{"compound": "KLuO2", "space_group": "P63/mmc", "method": "SevenNet-0 (machine-learned potential)", "bulk modulus [GPa]": 90}